Computed values

PBEsol+DMFT run on Co₄NiCu₃ (#166), -0.5% biaxial strain in the (10-10) plane finished: largest lasting moment of a d shell in the paramagnet = 0.929 μB, largest instantaneous moment of a d shell = 1.625 μB, mass enhancement of the quasiparticles = 2.386
PBEsol+DMFT run on Cr₇S₈ (#12) (remark: not the ground state) finished: largest lasting moment of a d shell in the paramagnet = 2.929 μB, largest instantaneous moment of a d shell = 3.252 μB
PBEsol+DMFT run on Mn₃CoNi₄ (#123) finished: largest lasting moment of a d shell in the paramagnet = 2.309 μB, largest instantaneous moment of a d shell = 2.878 μB
PBEsol+DMFT run on NbW₂AgAl₅ (#5) finished: largest lasting moment of a d shell in the paramagnet = 0.143 μB, largest instantaneous moment of a d shell = 1.744 μB, mass enhancement of the quasiparticles = 1.037